double perovskite LaMgNaO6W (101) in C2/m
functional: r²SCAN
surface energy per unit area: 1.1 J m-2

C2SiTi4 (131) in Cmcm
functional: r²SCAN
surface energy per unit area: 2.3 J m-2

D0a MoNi3 (021), no spin
functional: r²SCAN
surface energy per unit area: 2.6 J m-2

CsZn4P3 in P4/mmm, (001) surface
functional: r2SCAN+rVV10
remark: may be polar
surface energy per unit area: 1.0 J m-2